First-principles data

compound	symmetry	functional	lightness in the CIE L*a*b* color space	redness (a*)	b* value	chroma (C*ab)
Ti2Pd3Pt3	P63/mmc	DFT (r2SCAN)	83	0.00	-2	2
Ca2Cu3AgGe4	P-4m2	DFT (r2SCAN)	82	3	28	28
monoclinic TlBa₄Bi₃O₁₂	C2/m, monoclinic	DFT (r2SCAN)	42	1	-8	8
LaNiP	I41md	DFT (r2SCAN)	73	-1	6	6